Task: estimate the r2SCAN meta-GGA result for cesium platinum carbide (Cs2PtC2) (P-3m1, No. 164) (-1.5% biaxial strain in the (10-10) plane) (remark: doubtful).
Answer: directionally averaged hole effective mass (harmonic mean) 0.328 m_0

Q: What does PET-OMAD-S (machine-learned potential) give for tetragonal perovskite HfSrO3?
A: The volume per atom is 13.4 Å3/atom.

Q: What does vdW-DF give for Cd3S2Se (P3m1, No. 156) (at 3 GPa)?
A: The second-order elastic constant C33 is 90.29 GPa, the second-order elastic constant C44 is 8.29 GPa, the polycrystalline Poisson's ratio ν (Hill average) is 0.418, the polycrystalline longitudinal sound velocity is 3.950 km/s, the transverse sound velocity vt of the polycrystalline aggregate is 1.480 km/s and the Debye temperature ΘD from the average sound velocity is 167.1 K.

Q: What does GW (G₀W₀@PBE) give for ordered WSe1.5Te0.5 (P3m1, No. 156) (+2% biaxial strain in the (0001) plane) (remark: doubtful)?
A: The theoretical VBM–CBM gap is 0.80 eV.

Task: estimate the DFT (PBE) result for intermetallic Mn6ZnSn6 (P6/mmm, No. 191).
Answer: total magnetic moment per atom 1.14 μB/atom

Task: estimate the DFT (PBE) result for CaF2-type CoSi2 (-1.2% uniaxial strain along [111]).
Answer: density of states within about 0.2 eV of the Fermi energy 0.337 states/eV per atom and Fermi velocity averaged over the Fermi surface 7.540 10⁵ m/s

Task: estimate the PBE+U result for Li4Cr3CoO8 (P2).
Answer: volume per atom 8.9 Å3/atom

Q: What does DFT (PBEsol) give for ordered Hf0.5Ti0.5N (P3m1, No. 156) (+1% uniaxial strain along [1-100], other dimensions held)?
A: The theoretical VBM–CBM gap is 0.00 eV.